Simulation summary

Crystal & Symmetry & Case & Method & Remark & Result & experiment \\
\hline
BeAl4S7 & C2 & temperature: 300 & HSE06 & - & κL along the highest-κL direction (BTE, HSE06, 300 K) 17.32 W/(m·K); orientation-averaged phonon thermal conductivity at 300 K excluding phonon-isotope scattering (BTE with the HSE06 hybrid functional) 16.25 W/(m·K); τ_4ph⁻¹/τ_tot⁻¹ for heat-carrying phonons at T = 300 K (HSE06, Boltzmann equation) 7.0 %; κ-weighted median phonon MFP (HSE06, BTE, 300 K) 139.8 nm; a-axis lattice thermal conductivity at 300 K (BTE, HSE06) 16.92 W/(m·K); b-axis lattice thermal conductivity at 300 K (HSE06, phonon BTE) 14.56 W/(m·K) & - \\
N2RbTa & Pna21 & temperature: 300 & HSE06 & - & κL along the highest-κL direction (BTE, HSE06, 300 K) 1.71 W/(m·K); orientation-averaged phonon thermal conductivity at 300 K excluding phonon-isotope scattering (BTE with the HSE06 hybrid functional) 1.47 W/(m·K); τ_4ph⁻¹/τ_tot⁻¹ for heat-carrying phonons at T = 300 K (HSE06, Boltzmann equation) 28.7 %; κ-weighted median phonon MFP (HSE06, BTE, 300 K) 2.9 nm; a-axis lattice thermal conductivity at 300 K (BTE, HSE06) 1.27 W/(m·K); b-axis lattice thermal conductivity at 300 K (HSE06, phonon BTE) 1.71 W/(m·K) & - \\
normal spinel magnesium aluminate & - & temperature: 300 & HSE06 & - & κL along the highest-κL direction (BTE, HSE06, 300 K) 36.16 W/(m·K); orientation-averaged phonon thermal conductivity at 300 K excluding phonon-isotope scattering (BTE with the HSE06 hybrid functional) 36.59 W/(m·K); τ_4ph⁻¹/τ_tot⁻¹ for heat-carrying phonons at T = 300 K (HSE06, Boltzmann equation) 2.6 %; κ-weighted median phonon MFP (HSE06, BTE, 300 K) 88.3 nm; a-axis lattice thermal conductivity at 300 K (BTE, HSE06) 36.16 W/(m·K); b-axis lattice thermal conductivity at 300 K (HSE06, phonon BTE) 36.16 W/(m·K) & thermal conductivity 15 W/(m K) (ceramic) \\
delafossite copper scandium oxide & R-3m & temperature: 300 & HSE06 & - & κL along the highest-κL direction (BTE, HSE06, 300 K) 45.74 W/(m·K); orientation-averaged phonon thermal conductivity at 300 K excluding phonon-isotope scattering (BTE with the HSE06 hybrid functional) 32.52 W/(m·K); τ_4ph⁻¹/τ_tot⁻¹ for heat-carrying phonons at T = 300 K (HSE06, Boltzmann equation) 11.3 %; κ-weighted median phonon MFP (HSE06, BTE, 300 K) 112.3 nm; a-axis lattice thermal conductivity at 300 K (BTE, HSE06) 24.70 W/(m·K); b-axis lattice thermal conductivity at 300 K (HSE06, phonon BTE) 24.70 W/(m·K) & - \\
CdCuS4SiTl & P31 & temperature: 300 & HSE06 & - & κL along the highest-κL direction (BTE, HSE06, 300 K) 0.76 W/(m·K); orientation-averaged phonon thermal conductivity at 300 K excluding phonon-isotope scattering (BTE with the HSE06 hybrid functional) 0.71 W/(m·K); τ_4ph⁻¹/τ_tot⁻¹ for heat-carrying phonons at T = 300 K (HSE06, Boltzmann equation) 14.4 %; κ-weighted median phonon MFP (HSE06, BTE, 300 K) 43.7 nm; a-axis lattice thermal conductivity at 300 K (BTE, HSE06) 0.76 W/(m·K); b-axis lattice thermal conductivity at 300 K (HSE06, phonon BTE) 0.76 W/(m·K) & - \\
TlAgS2 & I-42d & temperature: 300 & HSE06 & - & κL along the highest-κL direction (BTE, HSE06, 300 K) 2.44 W/(m·K); orientation-averaged phonon thermal conductivity at 300 K excluding phonon-isotope scattering (BTE with the HSE06 hybrid functional) 2.24 W/(m·K); τ_4ph⁻¹/τ_tot⁻¹ for heat-carrying phonons at T = 300 K (HSE06, Boltzmann equation) 39.0 %; κ-weighted median phonon MFP (HSE06, BTE, 300 K) 84.8 nm; a-axis lattice thermal conductivity at 300 K (BTE, HSE06) 2.13 W/(m·K); b-axis lattice thermal conductivity at 300 K (HSE06, phonon BTE) 2.13 W/(m·K) & - \\
BeGeLa2O6 & C2 & temperature: 300 & HSE06 & - & κL along the highest-κL direction (BTE, HSE06, 300 K) 15.90 W/(m·K); orientation-averaged phonon thermal conductivity at 300 K excluding phonon-isotope scattering (BTE with the HSE06 hybrid functional) 12.09 W/(m·K); τ_4ph⁻¹/τ_tot⁻¹ for heat-carrying phonons at T = 300 K (HSE06, Boltzmann equation) 4.0 %; κ-weighted median phonon MFP (HSE06, BTE, 300 K) 23.1 nm; a-axis lattice thermal conductivity at 300 K (BTE, HSE06) 4.65 W/(m·K); b-axis lattice thermal conductivity at 300 K (HSE06, phonon BTE) 15.46 W/(m·K) & - \\
CaNaO8ReW & I-4 & temperature: 300 & HSE06 & - & κL along the highest-κL direction (BTE, HSE06, 300 K) 1.35 W/(m·K); orientation-averaged phonon thermal conductivity at 300 K excluding phonon-isotope scattering (BTE with the HSE06 hybrid functional) 1.26 W/(m·K); τ_4ph⁻¹/τ_tot⁻¹ for heat-carrying phonons at T = 300 K (HSE06, Boltzmann equation) 12.8 %; κ-weighted median phonon MFP (HSE06, BTE, 300 K) 7.9 nm; a-axis lattice thermal conductivity at 300 K (BTE, HSE06) 1.35 W/(m·K); b-axis lattice thermal conductivity at 300 K (HSE06, phonon BTE) 1.35 W/(m·K) & - \\
β-Al2TiO5 & Cmcm & temperature: 300 & HSE06 & - & κL along the highest-κL direction (BTE, HSE06, 300 K) 12.49 W/(m·K); orientation-averaged phonon thermal conductivity at 300 K excluding phonon-isotope scattering (BTE with the HSE06 hybrid functional) 11.74 W/(m·K); τ_4ph⁻¹/τ_tot⁻¹ for heat-carrying phonons at T = 300 K (HSE06, Boltzmann equation) 9.8 %; κ-weighted median phonon MFP (HSE06, BTE, 300 K) 139.0 nm; a-axis lattice thermal conductivity at 300 K (BTE, HSE06) 10.22 W/(m·K); b-axis lattice thermal conductivity at 300 K (HSE06, phonon BTE) 12.49 W/(m·K) & thermal conductivity 2 W/(m K) (tialite, ceramic, sintered at 1500 C, density only 2.9-3.0 g/cm3) \\
As2BaGe & I-42d & temperature: 300 & HSE06+D3 & k-mesh untested & κL along the highest-κL direction (BTE, HSE06, 300 K) 1.04 W/(m·K); orientation-averaged phonon thermal conductivity at 300 K excluding phonon-isotope scattering (BTE with the HSE06 hybrid functional) 0.91 W/(m·K); a-axis lattice thermal conductivity at 300 K (BTE, HSE06) 1.04 W/(m·K); b-axis lattice thermal conductivity at 300 K (HSE06, phonon BTE) 1.04 W/(m·K); c-axis κl at T = 300 K obtained by solving the BTE at the HSE06 level 0.62 W/(m·K) & - \\
B4WY & Pbam & temperature: 300 & HSE06 & - & κL along the highest-κL direction (BTE, HSE06, 300 K) 63.21 W/(m·K); orientation-averaged phonon thermal conductivity at 300 K excluding phonon-isotope scattering (BTE with the HSE06 hybrid functional) 51.32 W/(m·K); τ_4ph⁻¹/τ_tot⁻¹ for heat-carrying phonons at T = 300 K (HSE06, Boltzmann equation) 1.8 %; κ-weighted median phonon MFP (HSE06, BTE, 300 K) 282.8 nm; a-axis lattice thermal conductivity at 300 K (BTE, HSE06) 43.01 W/(m·K); b-axis lattice thermal conductivity at 300 K (HSE06, phonon BTE) 38.93 W/(m·K) & - \\
potassium cuprate(III) & Cmcm & temperature: 300 & HSE06 & - & κL along the highest-κL direction (BTE, HSE06, 300 K) 14.94 W/(m·K); orientation-averaged phonon thermal conductivity at 300 K excluding phonon-isotope scattering (BTE with the HSE06 hybrid functional) 6.63 W/(m·K); τ_4ph⁻¹/τ_tot⁻¹ for heat-carrying phonons at T = 300 K (HSE06, Boltzmann equation) 15.9 %; κ-weighted median phonon MFP (HSE06, BTE, 300 K) 8.2 nm; a-axis lattice thermal conductivity at 300 K (BTE, HSE06) 1.81 W/(m·K); b-axis lattice thermal conductivity at 300 K (HSE06, phonon BTE) 2.86 W/(m·K) & - \\
MgNb6O16 & P1 & temperature: 300 & HSE06 & - & κL along the highest-κL direction (BTE, HSE06, 300 K) 4.12 W/(m·K); orientation-averaged phonon thermal conductivity at 300 K excluding phonon-isotope scattering (BTE with the HSE06 hybrid functional) 3.74 W/(m·K); τ_4ph⁻¹/τ_tot⁻¹ for heat-carrying phonons at T = 300 K (HSE06, Boltzmann equation) 6.4 %; κ-weighted median phonon MFP (HSE06, BTE, 300 K) 14.3 nm; a-axis lattice thermal conductivity at 300 K (BTE, HSE06) 4.09 W/(m·K); b-axis lattice thermal conductivity at 300 K (HSE06, phonon BTE) 3.89 W/(m·K) & - \\
Zn7O6S & R3 & temperature: 300 & HSE06 & - & κL along the highest-κL direction (BTE, HSE06, 300 K) 22.30 W/(m·K); orientation-averaged phonon thermal conductivity at 300 K excluding phonon-isotope scattering (BTE with the HSE06 hybrid functional) 23.06 W/(m·K); τ_4ph⁻¹/τ_tot⁻¹ for heat-carrying phonons at T = 300 K (HSE06, Boltzmann equation) 7.6 %; κ-weighted median phonon MFP (HSE06, BTE, 300 K) 182.0 nm; a-axis lattice thermal conductivity at 300 K (BTE, HSE06) 21.80 W/(m·K); b-axis lattice thermal conductivity at 300 K (HSE06, phonon BTE) 21.80 W/(m·K) & - \\
RbZnIn2P3 & Ama2 & temperature: 300 & HSE06 & - & κL along the highest-κL direction (BTE, HSE06, 300 K) 1.54 W/(m·K); orientation-averaged phonon thermal conductivity at 300 K excluding phonon-isotope scattering (BTE with the HSE06 hybrid functional) 1.27 W/(m·K); four-phonon contribution to the total scattering rate of heat-carrying phonons at 300 K (HSE06) 21 %; κ-weighted median phonon MFP (HSE06, BTE, 300 K) 5.3 nm; a-axis lattice thermal conductivity at 300 K (BTE, HSE06) 1.54 W/(m·K); b-axis lattice thermal conductivity at 300 K (HSE06, phonon BTE) 1.09 W/(m·K) & - \\
GaO5SnV & P-1 & temperature: 300 & HSE06 & without scattering by spins & κL along the highest-κL direction (BTE, HSE06, 300 K) 33.22 W/(m·K); orientation-averaged phonon thermal conductivity at 300 K excluding phonon-isotope scattering (BTE with the HSE06 hybrid functional) 18.63 W/(m·K); a-axis lattice thermal conductivity at 300 K (BTE, HSE06) 33.21 W/(m·K); b-axis lattice thermal conductivity at 300 K (HSE06, phonon BTE) 9.76 W/(m·K); c-axis κl at T = 300 K obtained by solving the BTE at the HSE06 level 12.80 W/(m·K) & - \\
GaN & P42/mnm & temperature: 300 & HSE06 & - & κL along the highest-κL direction (BTE, HSE06, 300 K) 188.67 W/(m·K); orientation-averaged phonon thermal conductivity at 300 K excluding phonon-isotope scattering (BTE with the HSE06 hybrid functional) 168.52 W/(m·K); τ_4ph⁻¹/τ_tot⁻¹ for heat-carrying phonons at T = 300 K (HSE06, Boltzmann equation) 4.3 %; κ-weighted median phonon MFP (HSE06, BTE, 300 K) 686.2 nm; a-axis lattice thermal conductivity at 300 K (BTE, HSE06) 140.07 W/(m·K); b-axis lattice thermal conductivity at 300 K (HSE06, phonon BTE) 140.07 W/(m·K) & GaN (P63mc): thermal conductivity 2 W/(cm K) (single crystal, 1e+18 carriers per cm³, in the basal plane, 298 K, n-type, laser flash) \\
lanthanum tantalate & P21/c & temperature: 300 & HSE06 & - & κL along the highest-κL direction (BTE, HSE06, 300 K) 1.52 W/(m·K); orientation-averaged phonon thermal conductivity at 300 K excluding phonon-isotope scattering (BTE with the HSE06 hybrid functional) 1.34 W/(m·K); τ_4ph⁻¹/τ_tot⁻¹ for heat-carrying phonons at T = 300 K (HSE06, Boltzmann equation) 13.6 %; κ-weighted median phonon MFP (HSE06, BTE, 300 K) 5.6 nm; a-axis lattice thermal conductivity at 300 K (BTE, HSE06) 1.17 W/(m·K); b-axis lattice thermal conductivity at 300 K (HSE06, phonon BTE) 1.52 W/(m·K) & - \\
BBeGa & F-43m & temperature: 300 & HSE06 & - & κL along the highest-κL direction (BTE, HSE06, 300 K) 19.92 W/(m·K); orientation-averaged phonon thermal conductivity at 300 K excluding phonon-isotope scattering (BTE with the HSE06 hybrid functional) 21.22 W/(m·K); τ_4ph⁻¹/τ_tot⁻¹ for heat-carrying phonons at T = 300 K (HSE06, Boltzmann equation) 10.0 %; κ-weighted median phonon MFP (HSE06, BTE, 300 K) 39.6 nm; a-axis lattice thermal conductivity at 300 K (BTE, HSE06) 19.92 W/(m·K); b-axis lattice thermal conductivity at 300 K (HSE06, phonon BTE) 19.92 W/(m·K) & - \\
MgTiN2 & I-42d & temperature: 300 & HSE06 & - & κL along the highest-κL direction (BTE, HSE06, 300 K) 64.32 W/(m·K); orientation-averaged phonon thermal conductivity at 300 K excluding phonon-isotope scattering (BTE with the HSE06 hybrid functional) 63.42 W/(m·K); τ_4ph⁻¹/τ_tot⁻¹ for heat-carrying phonons at T = 300 K (HSE06, Boltzmann equation) 2.5 %; κ-weighted median phonon MFP (HSE06, BTE, 300 K) 83.4 nm; a-axis lattice thermal conductivity at 300 K (BTE, HSE06) 56.02 W/(m·K); b-axis lattice thermal conductivity at 300 K (HSE06, phonon BTE) 56.02 W/(m·K) & - \\
Mg5Te4S & I-4m2 & temperature: 300 & HSE06 & - & κL along the highest-κL direction (BTE, HSE06, 300 K) 9.12 W/(m·K); orientation-averaged phonon thermal conductivity at 300 K excluding phonon-isotope scattering (BTE with the HSE06 hybrid functional) 8.45 W/(m·K); τ_4ph⁻¹/τ_tot⁻¹ for heat-carrying phonons at T = 300 K (HSE06, Boltzmann equation) 14.8 %; κ-weighted median phonon MFP (HSE06, BTE, 300 K) 89.2 nm; a-axis lattice thermal conductivity at 300 K (BTE, HSE06) 9.12 W/(m·K); b-axis lattice thermal conductivity at 300 K (HSE06, phonon BTE) 9.12 W/(m·K) & - \\
BiCs2Sb & P212121 & - & HSE06 & - & κL along the highest-κL direction (BTE, HSE06, 300 K) 0.27 W/(m·K) & - \\
Sc3GaZr3O12 & R3 & temperature: 300 & HSE06 & - & κL along the highest-κL direction (BTE, HSE06, 300 K) 4.16 W/(m·K); orientation-averaged phonon thermal conductivity at 300 K excluding phonon-isotope scattering (BTE with the HSE06 hybrid functional) 3.59 W/(m·K); τ_4ph⁻¹/τ_tot⁻¹ for heat-carrying phonons at T = 300 K (HSE06, Boltzmann equation) 17.0 %; κ-weighted median phonon MFP (HSE06, BTE, 300 K) 28.4 nm; a-axis lattice thermal conductivity at 300 K (BTE, HSE06) 3.29 W/(m·K); b-axis lattice thermal conductivity at 300 K (HSE06, phonon BTE) 3.29 W/(m·K) & - \\
aluminum antimonate & Cmmm & temperature: 300 & HSE06 & - & κL along the highest-κL direction (BTE, HSE06, 300 K) 58.49 W/(m·K); orientation-averaged phonon thermal conductivity at 300 K excluding phonon-isotope scattering (BTE with the HSE06 hybrid functional) 44.70 W/(m·K); τ_4ph⁻¹/τ_tot⁻¹ for heat-carrying phonons at T = 300 K (HSE06, Boltzmann equation) 2.6 %; κ-weighted median phonon MFP (HSE06, BTE, 300 K) 72.6 nm; a-axis lattice thermal conductivity at 300 K (BTE, HSE06) 47.34 W/(m·K); b-axis lattice thermal conductivity at 300 K (HSE06, phonon BTE) 26.90 W/(m·K) & - \\
Mg4HgS5 & R3m & - & HSE06 & - & κL along the highest-κL direction (BTE, HSE06, 300 K) 10.69 W/(m·K) & - \\
AlCs3O3 & P21/c & temperature: 300 & HSE06 & - & κL along the highest-κL direction (BTE, HSE06, 300 K) 0.65 W/(m·K); orientation-averaged phonon thermal conductivity at 300 K excluding phonon-isotope scattering (BTE with the HSE06 hybrid functional) 0.49 W/(m·K); τ_4ph⁻¹/τ_tot⁻¹ for heat-carrying phonons at T = 300 K (HSE06, Boltzmann equation) 17.9 %; κ-weighted median phonon MFP (HSE06, BTE, 300 K) 4.1 nm; a-axis lattice thermal conductivity at 300 K (BTE, HSE06) 0.54 W/(m·K); b-axis lattice thermal conductivity at 300 K (HSE06, phonon BTE) 0.36 W/(m·K) & - \\
CsCuO & I4/mmm & temperature: 300 & HSE06 & - & κL along the highest-κL direction (BTE, HSE06, 300 K) 0.88 W/(m·K); orientation-averaged phonon thermal conductivity at 300 K excluding phonon-isotope scattering (BTE with the HSE06 hybrid functional) 0.84 W/(m·K); τ_4ph⁻¹/τ_tot⁻¹ for heat-carrying phonons at T = 300 K (HSE06, Boltzmann equation) 17.0 %; κ-weighted median phonon MFP (HSE06, BTE, 300 K) 9.2 nm; a-axis lattice thermal conductivity at 300 K (BTE, HSE06) 0.83 W/(m·K); b-axis lattice thermal conductivity at 300 K (HSE06, phonon BTE) 0.83 W/(m·K) & - \\
Al2As5CuSi2 & C2 & - & HSE06 & - & κL along the highest-κL direction (BTE, HSE06, 300 K) 25.05 W/(m·K) & - \\
rock salt calcium selenide & Fm-3m & temperature: 300 & HSE06 & - & κL along the highest-κL direction (BTE, HSE06, 300 K) 15.00 W/(m·K); orientation-averaged phonon thermal conductivity at 300 K excluding phonon-isotope scattering (BTE with the HSE06 hybrid functional) 16.46 W/(m·K); τ_4ph⁻¹/τ_tot⁻¹ for heat-carrying phonons at T = 300 K (HSE06, Boltzmann equation) 13.5 %; κ-weighted median phonon MFP (HSE06, BTE, 300 K) 34.8 nm; a-axis lattice thermal conductivity at 300 K (BTE, HSE06) 15.00 W/(m·K); b-axis lattice thermal conductivity at 300 K (HSE06, phonon BTE) 15.00 W/(m·K) & - \\
Al2N4SnZn & I-42m & temperature: 300, grain: 20 & HSE06 & - & κL along the highest-κL direction (BTE, HSE06, 300 K) 88.47 W/(m·K); orientation-averaged phonon thermal conductivity at 300 K excluding phonon-isotope scattering (BTE with the HSE06 hybrid functional) 89.53 W/(m·K); τ_4ph⁻¹/τ_tot⁻¹ for heat-carrying phonons at T = 300 K (HSE06, Boltzmann equation) 2.6 %; κ-weighted median phonon MFP (HSE06, BTE, 300 K) 279.6 nm; a-axis lattice thermal conductivity at 300 K (BTE, HSE06) 88.47 W/(m·K); b-axis lattice thermal conductivity at 300 K (HSE06, phonon BTE) 88.47 W/(m·K) & - \\
AlO6ScTe & P-31c & - & HSE06 & - & κL along the highest-κL direction (BTE, HSE06, 300 K) 14.16 W/(m·K) & - \\
Be7MgO8 & P3m1 & temperature: 300, grain: 20 & HSE06 & - & κL along the highest-κL direction (BTE, HSE06, 300 K) 90.74 W/(m·K); orientation-averaged phonon thermal conductivity at 300 K excluding phonon-isotope scattering (BTE with the HSE06 hybrid functional) 71.19 W/(m·K); τ_4ph⁻¹/τ_tot⁻¹ for heat-carrying phonons at T = 300 K (HSE06, Boltzmann equation) 6.0 %; κ-weighted median phonon MFP (HSE06, BTE, 300 K) 35.7 nm; a-axis lattice thermal conductivity at 300 K (BTE, HSE06) 90.74 W/(m·K); b-axis lattice thermal conductivity at 300 K (HSE06, phonon BTE) 90.74 W/(m·K) & - \\